Simulation summary

monoclinic Ca3Mo2O7 (#9); HSE06; calculated band gap Eg: 1.66 eV